Computed values

formula; space group; system; theory; remark; result
GaP; F-43m, cubic; indium on the gallium sublattice at the P-core 90° Shockley partial dislocation, Burgers vector 1/6⟨112⟩, line along ⟨110⟩, glide plane (111), core structure: glide set, with the double-period reconstruction, one defect per 15.4 Å of line; HSE06 on r²SCAN geometries; not checked against measurements; "lowest-formation-energy charge state in the dislocation core, EF at midgap -2 e; most stable charge state in the bulk with the Fermi level at mid-gap 0.00 e"
GaAs; F-43m; Ge on As's site at the As core of the perfect 60° dislocation, Burgers vector 1/2⟨110⟩, line along ⟨110⟩, glide plane (111), core structure: glide set, with a 5/7 ring and a single period, one defect per 16.0 Å of line; HSE06 on r²SCAN geometries; not checked against measurements; "lowest-formation-energy charge state in the dislocation core, EF at midgap 1 e; most stable charge state in the bulk with the Fermi level at mid-gap -1 e"
excess La atom in non-crystalline HfSiO4; -; EF halfway between the valence and conduction band edges; PBEsol on r²SCAN geometries; "not checked against measurements; a learned potential made the glass"; energetically favoured charge state 3 e
Si; Fd-3m, cubic; Ta_i at the Frank partial (vacancy type), Burgers vector 1/3⟨111⟩, line along ⟨110⟩, fault plane (111), core structure: 5/7 ring, with every atom fourfold, one defect per 15.4 Å of line; HSE06 on r²SCAN geometries; not checked against measurements; "lowest-formation-energy charge state in the dislocation core, EF at midgap 0.00 e; most stable charge state in the bulk with the Fermi level at mid-gap 0.00 e; +1/0 charge-state transition energy at the dislocation core, referenced to the bulk valence band edge 0.52 eV; 0/-1 charge-state transition energy at the dislocation core, referenced to the bulk valence band edge 0.62 eV; charge transition level ε(+2/+1) in the bulk, relative to the VBM 0.38 eV; charge transition level ε(+1/0) in the bulk, relative to the VBM 0.55 eV"
GaSb; F-43m, cubic; substitutional Cu on the Ga site at the Ga-core 30° Shockley partial, Burgers vector 1/6⟨112⟩, line along ⟨110⟩, glide plane (111), core structure: glide set, with its core atoms paired along the line, one defect per 17.3 Å of line; HSE06 on r²SCAN geometries; "not checked against measurements; an electronic state is unsure"; "lowest-formation-energy charge state in the dislocation core, EF at midgap 0.00 e; most stable charge state in the bulk with the Fermi level at mid-gap -2 e; 0/-2 charge-state transition energy at the dislocation core, referenced to the bulk valence band edge 0.53 eV; charge transition level ε(0/-1) in the bulk, relative to the VBM 0.07 eV; charge transition level ε(-1/-2) in the bulk, relative to the VBM 0.18 eV"
SiC; P63mc, hexagonal; substitutional Cr on the Si site at the C core of the basal 30° Shockley partial dislocation, 4H polytype, Burgers vector 1/3⟨1-100⟩, line along ⟨11-20⟩, glide plane (0001), core structure: glide set, with its core atoms paired along the line, one defect per 12.3 Å of line; HSE06 on r²SCAN geometries; not checked against measurements; "lowest-formation-energy charge state in the dislocation core, EF at midgap -1 e; most stable charge state in the bulk with the Fermi level at mid-gap 0.00 e; 0/-1 charge-state transition energy at the dislocation core, referenced to the bulk valence band edge 1.49 eV; charge transition level ε(+1/0) in the bulk, relative to the VBM 0.01 eV; charge transition level ε(0/-1) in the bulk, relative to the VBM 2.36 eV; charge transition level ε(-1/-2) in the bulk, relative to the VBM 3.04 eV"
excess Ni atom in non-crystalline Y2Si2O7; -; EF halfway between the valence and conduction band edges; DD-PBE0 on r²SCAN geometries; "not checked against measurements; a learned potential made the glass"; energetically favoured charge state 2 e
C; Fd-3m, cubic; interstitial helium atom at a 90° Shockley partial dislocation, Burgers vector 1/6⟨112⟩, line along ⟨110⟩, glide plane (111), core structure: glide set, with the double-period reconstruction, one defect per 10.1 Å of line; HSE06 on r²SCAN geometries; not checked against measurements; "lowest-formation-energy charge state in the dislocation core, EF at midgap 0.00 e; most stable charge state in the bulk with the Fermi level at mid-gap 0.00 e"
Ge; Fd-3m, cubic; interstitial helium atom at a 30° Shockley partial dislocation, Burgers vector 1/6⟨112⟩, line along ⟨110⟩, glide plane (111), core structure: glide set, with its core atoms paired along the line, one defect per 16.1 Å of line; HSE06 on r²SCAN geometries; "not checked against measurements; an electronic state is unsure"; "lowest-formation-energy charge state in the dislocation core, EF at midgap 0.00 e; most stable charge state in the bulk with the Fermi level at mid-gap 0.00 e"
BN; F-43m, cubic; boron on the nitrogen site at the undissociated screw dislocation, Burgers vector 1/2⟨110⟩, line along ⟨110⟩, lowest-energy core found, one defect per 10.2 Å of dislocation line; HSE06 on r²SCAN geometries; not checked against measurements; "lowest-formation-energy charge state in the dislocation core, EF at midgap 0.00 e; most stable charge state in the bulk with the Fermi level at mid-gap -1 e; +1/0 charge-state transition energy at the dislocation core, referenced to the bulk valence band edge 2.14 eV; 0/-2 charge-state transition energy at the dislocation core, referenced to the bulk valence band edge 4.04 eV; charge transition level ε(+2/+1) in the bulk, relative to the VBM 0.30 eV; charge transition level ε(+1/0) in the bulk, relative to the VBM 1.34 eV"